DFT results

Formula, Space group, Functional, Result
tetragonal Cu2ZnO4, "I4_1/a, #88", r²SCAN, elastic constant C16 12.5 GPa
NiPdGa2, P21, r²SCAN, elastic constant C46 6.5 GPa
monoclinic La4CoCu2, "C2/m, #12", r²SCAN, elastic constant C46 1.7 GPa
tetragonal VRh6Sn, "P4/mmm, #123", r²SCAN, elastic constant C11 371 GPa; elastic constant C12 192 GPa; elastic constant C13 183 GPa; elastic constant C33 353 GPa; elastic constant C44 139 GPa; elastic constant C66 170 GPa